Formula & Symmetry & System & Method & Remark & Electron effective mass m* [m_e] \\
\hline
Sn$_{4}$Se$_{5}$S$_{3}$ & No. 8 & +3% axial strain in the [001] direction & PBE+D3(BJ) & doubtful & 0.52 \\
Ga2AlN3 & P3m1 & -1.5% uniaxial strain along [11-20] & r²SCAN+D3(BJ) & - & 0.22 \\